HSE06 predicts that a neutral Co-on-Ta antisite in Al$_{4}$Co$_{2}$TaTi (Pmm2, no. 25) (32-atom cell, from the pure elements) (remark: doubtful: it includes the strain energy of another functional's geometry) has a formation energy of 0.64 eV. r2SCAN gives a neutral Cs monovacancy (next to 7 Au) in AgAu$_{3}$Cs$_{4}$ (Pmm2, no. 25) (32-atom cell) (remark: doubtful) a net spin moment of the cell of 0.265 μB and a largest spin moment on one atom of 0.015 μB. PBEsol predicts that CuZn$_{3}$O$_{4}$ (Pm$\bar{3}$m, no. 221) has a formation energy of -1.16 eV per atom. PET-OMAD-S (machine-learned potential) predicts that WTi2VC4 (R3m) has a volume of 9.7 Å³ per atom. r2SCAN gives a (010) slab of Ba$_{2}$SiO$_{4}$ (barium orthosilicate) (P2$_{1}$/m, no. 11) (11.4 Å film) an electron affinity of 1.22 eV. SOGGA predicts that a (100) slab of TiSiSb (P4/nmm, no. 129) (7.2 Å film) has a work function of 4.25 eV. r²SCAN+D3(BJ)-ATM predicts that a (001) slab of Ti$_{2}$GeO$_{6}$ (P4$_{2}$/mnm, no. 136) (17.6 Å film) has a calculated band gap of 1.79 eV. r2SCAN predicts that a (001) slab of Cu$_{2}$ScSi (Cmcm, no. 63) (9.5 Å film) has a surface energy of 1.81 J/m².